compound, space group, theory, remark, net moment [μB per atom]
La8 Pt3 Te5, R-3m, r2SCAN, -, 0.00
Ga2 Ge1 S1, I-42d, r2SCANh, -, 0.00
Al1 Ir3 Si3, P4_12_12, r2SCAN, -, 0.00
Bi4 Nb14 O13 Ta6, P4/mmm, r2SCAN, -, 0.00
Ge1 Li2 Se3, Cc, r2SCAN+rVV10, -, 0.00
Nb1 Nd1 O6 Ti1, P3, r2SCAN, 4f moments left out, 0.00
Ba2 Bi1 Cu1, Fm-3m, r2SCAN+rVV10, -, 0.00
Al1 B1 Ce1 O5, C2/c, r2SCAN, -, 0.00
Cs4 K1 Ni1 O4, Pbca, r2SCAN+U, the magnetic order is undecided, 0.00
Cd1 Lu1 Tl5 Zr1, Pmmm, r2SCAN, -, 0.00
Al6 La3 Na1 O10 Si6 Th4, R3m, r2SCAN, -, 0.00
AgInTeSe, I212121, r2SCAN+D4, -, 0.00